First-principles data

a Si dangling bond (backed by three N) with added S near the interface of SiO2 on Si3N4, 6.8 Å into the amorphous Si3N4 from interface 1
functional: r²SCAN
remark: one site in one model; a metastable level in HSE06; a lower structure may be missing; the passivant also bonds to other atoms; its rebonding leaves an atom further out short of a bond; the same calculation in HSE06 missed its lab check
+1/0 CTL referenced to the VBM of amorphous Si3N4: 1.90 eV
0/-1 CTL referenced to the VBM of amorphous Si3N4: 1.26 eV